DFT results

We ran PET-OMat-S (machine-learned potential) on Mg4NiRh in Cmmm, #65 (-2% biaxial strain parallel to (010)) and found that its volume per atom is 16.5 A^3/atom. When D022 VNi3 in I4/mmm (+3.38% shear strain between [100] and [001]) is calculated with SG4, the min. optical phonon freq. at Γ (imag. as negative) is 207.8 cm⁻¹. We ran DFT-PBEsol on Ta2WMo in P4mm, #99 and found that its elastic modulus C13 is 175.7 GPa, its elastic modulus C33 is 380.6 GPa, its elastic modulus C44 is 102.7 GPa, its directionally averaged bare plasma frequency is 7.577 eV, its bare in-plane plasma frequency ωp,ab is 7.700 eV and its intraband plasma frequency ωp (E ∥ c) is 7.324 eV. We ran DFT-PBEsol on CdPb2S3 in Immm (on the lattice of MgPb2S3) (remark: without LO-TO splitting) and found that its maximum zone-center phonon frequency (no LO-TO splitting) is 243 cm⁻¹.